Q: What does DFT (r2SCAN) give for the 193Ir Mössbauer spectrum of Sc₁₂IrIn₃ (space group P4/mmm, No. 123)?
A: The isomer shift against Ir metal (Ir) is 1.43 mm/s.